Computed values

[DFT-PBE] cubic Ba3Rh4Ge4 (space group I-43m, No. 217): formation energy from the elements = -0.6 eV/atom
[r2SCAN+rVV10] tetragonal PaCBr (space group P4/nmm, No. 129): formation energy from the elements = -1.1 eV/atom
[DFT (r2SCAN)] orthorhombic CmBO3 (space group Cmc21, No. 36): formation energy from the elements = -3.1 eV/atom
[DFT (r2SCAN)] tetragonal Ba2HgCdO4 (space group P4/mmm, No. 123): formation energy from the elements = -1.8 eV/atom